{"formula": "Pd₂NiSn", "sg": "P4/mmm", "xc": "DFT (PBEsol)", "remark": "doubtful: the average over energy may be far from the value at the Fermi level itself, and can even change the other way", "density of states within about 0.4 eV of the Fermi energy [states/eV per atom]": 0.662}
{"formula": "NbMoNi₂Al₄", "sg": "P4̄m2", "xc": "r2SCAN meta-GGA", "density of states within about 0.4 eV of the Fermi energy [states/eV per atom]": 0.815}
{"formula": "NbCoNiAl", "sg": "F4̄3m", "case": "(110) slab, thickness t = 4.2 Å", "xc": "PBEsol+DMFT", "largest persistent d-electron local moment in the paramagnet [Bohr magnetons]": 0.301, "largest instantaneous d-electron local moment [Bohr magnetons]": 1.785, "ratio of the quasiparticle effective mass to the band mass": 1.314}
{"formula": "Ac₂MnO₂Se₂", "sg": "P1̄", "case": "neutral vacant selenium site, simulation box of 28 atoms", "xc": "HSE06 hybrid DFT", "maximum host-atom displacement Δr_max [Å]": 0.141}
{"formula": "BaZn₂GeSi", "sg": "I4mm", "xc": "r2SCAN meta-GGA", "length of lattice vector a [Å]": 4.520, "c [Å]": 10.27}
{"formula": "Zr₅Ru₄Cu", "sg": "P4/mmm", "case": "(110) slab, thickness t = 9.1 Å", "xc": "r2SCAN meta-GGA", "density of states within about 0.2 eV of the Fermi energy [states/eV per atom]": 0.755}
{"formula": "Fe₂P₂O₇", "sg": "C2/m", "xc": "HLE16", "largest atomic spin magnetic moment [Bohr magnetons]": 3.685}
{"formula": "Sr₃Co₂O₄Cl₂", "case": "(101)-cut slab, around 8 angstroms thick, outermost cobalt swapped out for nickel", "xc": "GAM", "net magnetization [μB/atom]": 0.34}
{"formula": "Y₂NiF₈", "sg": "C2/m", "case": "(001) slab, thickness t = 8.6 Å", "xc": "PBEsol+U", "conduction band minimum below the vacuum level [eV]": 2.54}
{"formula": "Zr₂Sn₃S₅Se₅", "sg": "Cm", "xc": "rVV10", "theoretical band gap [eV]": 0.00}
{"formula": "Cs2PtH4", "sg": "P42/mnm", "case": "(100) surface, 15.2 Å film", "xc": "HSE06 hybrid DFT", "theoretical lowest direct bandgap [eV]": 3.978}
{"formula": "enargite-type Cu₃PSe₄", "case": "cobalt replacing copper (site 2 of 2), substitution level 1/12", "xc": "r2SCAN+rVV10", "total spin magnetic moment of the cell [Bohr magnetons]": 2, "largest atomic spin magnetic moment [Bohr magnetons]": 1.858}
{"formula": "Zr₅Sn₃Si", "sg": "P6₃/mcm", "case": "indium replacing tin, substitution level 1/12", "xc": "HSE06 hybrid DFT", "density of states within about 0.4 eV of the Fermi energy [states/eV per atom]": 0.489}
{"formula": "Sr3TiAl2O9", "sg": "P-3m1", "xc": "MS2", "remark": "doubtful: it includes the strain energy of another functional's geometry", "formation energy from the elements [eV per atom]": -3.01}
{"formula": "ordered Ni₅AlSe₁.₅S₀.₅", "sg": "Amm2", "xc": "DFT-LDA", "remark": "doubtful: it includes the strain energy of another functional's geometry", "mixing enthalpy with respect to I4/mmm Ni₅AlSe₂ and I4/mmm Ni₅AlS₂ [meV per atom]": -0.991}
{"formula": "Sc3InN4", "sg": "Cmmm", "case": "C substituting for N (site 3 of 4), 1 in 16", "xc": "r2SCAN+rVV10", "remark": "doubtful: the moment doesn't fit the electron count, so bands are partly filled on this k-mesh", "total spin magnetic moment of the cell [Bohr magnetons]": 0.630, "largest atomic spin magnetic moment [Bohr magnetons]": 0.273}
{"formula": "ordered Si₀.₅Ge₀.₅Bi₃O₇", "sg": "C2", "xc": "r2SCAN meta-GGA", "remark": "doubtful: the cell and its end members may not have kept one structure", "mixing enthalpy with respect to C2221 GeBi₃O₇ and C2221 SiBi₃O₇ [meV per atom]": -1.041}
{"formula": "ordered Sr₀.₅Ca₀.₅PbTe₂", "sg": "P2/m", "case": "neutral vacant tellurium site (next to 1 Ca, 3 Pb and 2 Sr), simulation box of 32 atoms", "xc": "HISS+SOC", "theoretical largest Eg near the Fermi energy [eV]": 0.960, "theoretical energy separation between the highest filled and lowest empty states [eV]": 0.960}
{"formula": "In₂Te₃", "sg": "Cm", "xc": "MS-PBEl", "theoretical largest Eg near the Fermi energy [eV]": 0.418, "theoretical energy separation between the highest filled and lowest empty states [eV]": 0.418, "experiment": "In2Te3 (α, F-43m): band gap = 1.1 eV (298 K)"}
{"formula": "Pt3Pd", "sg": "P63/mmc", "xc": "EAM (force field)", "atomic volume [A^3/atom]": 15.1}
{"formula": "ZrWMo₂S₈", "sg": "P3m1", "xc": "HSE06 hybrid DFT", "density of states within about 0.4 eV of the Fermi energy [states/eV per atom]": 0.106}
{"formula": "Rh2Pd", "sg": "I4/mmm", "case": "(100) surface, 5.4 Å film", "xc": "r2SCAN meta-GGA", "theoretical band gap [eV]": 0.00}
{"formula": "Sr2FeRuO6", "sg": "Fm-3m", "xc": "MS2", "density of states within about 0.4 eV of the Fermi energy [states/eV per atom]": 0.267, "degree of spin polarisation around EF [%]": 47.06, "largest atomic spin magnetic moment [Bohr magnetons]": 3.920, "mixing enthalpy with respect to Pm3̄m SrFeO₃ and Pm3̄m SrRuO₃ [meV per atom]": -2.580}
{"formula": "MgCdS2", "sg": "R3m", "case": "neutral Mg interstitial, 32-atom cell, from the pure elements", "xc": "r2SCAN meta-GGA", "formation energy E_f [eV]": 1.80}
{"formula": "VPO₅", "sg": "P4/nmm", "case": "ultrathin sheet, layer count 1", "xc": "r2SCAN+D3(BJ)", "energy of cleavage [J m⁻²]": 0.37}
{"formula": "MgScGaSe₄", "sg": "P222", "xc": "SevenNet-0 (machine-learned potential)", "atomic volume [A^3/atom]": 28.1}
{"formula": "AuSn2Sb", "sg": "R-3m", "case": "(10-10) surface, 3.6 Å film", "xc": "HSE06 hybrid DFT", "remark": "doubtful: it includes the strain energy of another functional's geometry", "surface formation energy [J m⁻²]": 0.46}
{"formula": "Ba2SrHf2O7", "sg": "I4/mmm", "case": "Ca substituting for Ba, 1 in 4", "xc": "optB88-vdW", "ΔE_sub [eV]": 0.48}
{"formula": "NiAuAgIn2", "sg": "P3m1", "xc": "MS1", "remark": "doubtful: it includes the strain energy of another functional's geometry", "formation energy from the elements [eV per atom]": -0.09}
{"formula": "Pt3Ge2", "sg": "Cmcm", "case": "Sn substituting for Ge (7-fold site), 1 in 12", "xc": "DFT (PBEsol)", "density of states within about 0.4 eV of the Fermi energy [states/eV per atom]": 0.391}
{"formula": "LaCrFeP₂", "sg": "I4̄m2", "case": "nickel replacing iron, substitution level 1/5", "xc": "PBEsol+DMFT", "largest persistent d-electron local moment in the paramagnet [Bohr magnetons]": 1.564, "largest instantaneous d-electron local moment [Bohr magnetons]": 2.457}
{"formula": "SiTe", "sg": "C2", "case": "ultrathin sheet, 3-layer slab", "xc": "vdW-DF-cx", "conduction band minimum below the vacuum level [eV]": 3.82}